Simulation summary

La₃InO (lanthanum indium oxide) (R-3m, No. 166) by HISS -> mean density of states in a window of roughly ±0.4 eV centred on EF 0.521 states/eV per atom
TiPdAu₆ intermetallic (C2/m, No. 12), zinc replacing palladium, 1 of 4 replaced by BEEF-vdW -> mean density of states in a window of roughly ±0.4 eV centred on EF 0.579 states/eV per atom